We ran r2SCAN-D4//ωB97X-D3(BJ) on the gas-phase dissociation P(OH)(OiPr)2 → P(OH)(OiPr) + OiPr (remark: not checked against measurements) and found that its dissociation energy at 0 K is 3.77 eV.
When the gas-phase dissociation MnCp(CO)2(PH3) → Mn(CO)2(PH3) + Cp is calculated with PBE0-D3(BJ)//ωB97X-D3(BJ) (remark: not checked against measurements; the double hybrid and the other functionals disagree), the dissociation energy at 0 K is 4.27 eV.
We ran B2GP-PLYP-D3(BJ)//ωB97X-D3(BJ) on gas-phase PdH(hfac) → PdH + hfac (hfac: hexafluoroacetylacetonato) (remark: not checked against measurements) and found that its dissociation energy at 0 K is 3.06 eV.
We ran PBE0-D3(BJ)//ωB97X-D3(BJ) on the gas-phase dissociation Nb(O)H(OiPr)2 → Nb(O)H(OiPr) + OiPr (remark: not checked against measurements) and found that its dissociation energy at 0 K is 4.82 eV.
We ran CCSD(T)//ωB97X-D3(BJ) on the gas-phase dissociation BMe2(dmae) → BMe2 + dmae (dmae: 2-dimethylaminoethoxo) (remark: not checked against measurements) and found that its dissociation energy at 0 K is 6.10 eV.
We ran ωB97M-V//ωB97X-D3(BJ) on the gas-phase dissociation CoFCl(tmeda) → CoFCl + tmeda (tmeda: tetramethylethylenediamine) (remark: not checked against measurements) and found that its dissociation energy at 0 K is 2.32 eV.
We ran r2SCAN-D4//ωB97X-D3(BJ) on the gas-phase dissociation AsMe2(tBu) → AsMe2 + tBu (remark: not checked against measurements) and found that its dissociation energy at 0 K is 2.13 eV.
We ran ωB97M-V//ωB97X-D3(BJ) on the gas-phase dissociation Fe(CO)4(NMe3) → Fe(CO)3(NMe3) + CO (remark: not checked against measurements; the double hybrid and the other functionals disagree) and found that its dissociation energy at 0 K is 0.95 eV.
We ran PBE0-D3(BJ)//ωB97X-D3(BJ) on the gas-phase dissociation MoCl4(thf)2 → MoCl4(thf) + THF (thf: tetrahydrofuran) (remark: not checked against measurements) and found that its dissociation energy at 0 K is 0.71 eV.
When the gas-phase dissociation Ni(CO)(PF3) → Ni(PF3) + CO is calculated with CCSD(T)//ωB97X-D3(BJ) (remark: not checked against measurements; some of this molecule's thresholds have a large triples correction), the dissociation energy at 0 K is 1.84 eV.
We ran B2GP-PLYP-D3(BJ)//ωB97X-D3(BJ) on the gas-phase dissociation Mo(NCMe)2 → Mo(NCMe) + MeCN (NCMe: acetonitrile) (remark: not checked against measurements) and found that its dissociation energy at 0 K is 1.95 eV.
We ran r2SCAN-D4//ωB97X-D3(BJ) on the gas-phase dissociation PtF(acac) → Pt(acac) + F (acac: acetylacetonato) (remark: not checked against measurements) and found that its dissociation energy at 0 K is 4.67 eV.
We ran B2GP-PLYP-D3(BJ)//ωB97X-D3(BJ) on the gas-phase dissociation CoCp(CO)(thf) → CoCp(CO) + THF (thf: tetrahydrofuran) (remark: not checked against measurements; the double hybrid and the other functionals disagree; a ground state's spin is unsure; spin-contaminated) and found that its dissociation energy at 0 K is -0.18 eV.
When the gas-phase dissociation SbH2(NEt2) → SbH(NEt2) + H is calculated with CCSD(T)//ωB97X-D3(BJ) (remark: not checked against measurements), the dissociation energy at 0 K is 2.62 eV.
When the loss of CF3 from Co(CF3)(CO)3 to give Co(CO)3 in the gas phase is calculated with B2GP-PLYP-D3(BJ)//ωB97X-D3(BJ) (remark: not checked against measurements; the double hybrid and the other functionals disagree; a ground state's spin is unsure; spin-contaminated), the dissociation energy at 0 K is 2.93 eV.
When the gas-phase dissociation NbCl4(NHMe) → NbCl3(NHMe) + Cl is calculated with CCSD(T)//ωB97X-D3(BJ) (remark: not checked against measurements; some of this molecule's thresholds have a large triples correction), the dissociation energy at 0 K is 3.08 eV.
We ran B2GP-PLYP-D3(BJ)//ωB97X-D3(BJ) on Nb–tBu bond cleavage in gaseous Nb(tBu)Cl4 to form NbCl4 and tBu (remark: not checked against measurements) and found that its dissociation energy at 0 K is 1.40 eV.
When the gas-phase dissociation NbCl4(SMe) → NbCl4 + SMe is calculated with CCSD(T)//ωB97X-D3(BJ) (remark: not checked against measurements; some of this molecule's thresholds have a large triples correction), the dissociation energy at 0 K is 2.16 eV.
We ran r2SCAN-D4//ωB97X-D3(BJ) on the gas-phase dissociation NbF5(py) → NbF5 + pyridine (py: pyridine) (remark: not checked against measurements) and found that its dissociation energy at 0 K is 1.28 eV.
We ran PBE0-D3(BJ)//ωB97X-D3(BJ) on the gas-phase dissociation Ni(OH)(dmap) → Ni(dmap) + OH (dmap: 1-dimethylamino-2-propoxo) (remark: not checked against measurements) and found that its dissociation energy at 0 K is 4.14 eV.
We ran CCSD(T)//ωB97X-D3(BJ) on the gas-phase dissociation GeCl2(NMe2) → GeCl(NMe2) + Cl (remark: not checked against measurements) and found that its dissociation energy at 0 K is 1.89 eV.
When the gas-phase dissociation AlBr3(PMe3) → AlBr2(PMe3) + Br is calculated with CCSD(T)//ωB97X-D3(BJ) (remark: not checked against measurements), the dissociation energy at 0 K is 4.52 eV.
When the gas-phase dissociation YCl2(OSiMe3) → YCl2 + OSiMe3 is calculated with r2SCAN-D4//ωB97X-D3(BJ) (remark: not checked against measurements), the dissociation energy at 0 K is 5.64 eV.
We ran B2GP-PLYP-D3(BJ)//ωB97X-D3(BJ) on the gas-phase dissociation MnCp(CO)(NH3) → MnCp(CO) + NH3 (remark: not checked against measurements; a ground state's spin is unsure; spin-contaminated) and found that its dissociation energy at 0 K is 0.48 eV.